Calculated properties

Calculations on gaseous Te(SiMe3) (name: (trimethylsilyl)tellurium) with ωB97X-D3(BJ) yield a distance between Te and Si of 2.483 Å.
Calculations on gaseous Te(SiMe3)Cl (name: chloro(trimethylsilyl)tellurium) with ωB97X-D3(BJ) yield a distance between Te and Si of 2.493 Å, a distance between Te and Cl of 2.345 Å and a Cl–Te–Si angle of 92 °.